A two-dimensional crystal of BiSbSeTe<sub>2</sub> (bilayer, 180° twist, Te on top of Bi) was studied in PBE+D3(BJ), where its interlayer binding energy E<sub>b</sub> of the two sheets equals 0.407 J/m2. A two-dimensional crystal of InS (bilayer, 180° twist, S on top of In) was studied in PBE+D3(BJ), where its interlayer binding energy E<sub>b</sub> of the two sheets equals 0.282 J/m2. A sheet of InGaSe2 (two layers, turned 180°, Se over In) was studied in DFT (LDA), where its interlayer binding energy E<sub>b</sub> of the two sheets equals 0.154 J/m2. A two-dimensional crystal of Ge<sub>2</sub>SbBiSe<sub>5</sub> (bilayer, parallel stacking, Se over Se) was studied in rev-vdW-DF2, where its interlayer binding energy E<sub>b</sub> of the two sheets equals 0.191 J/m2.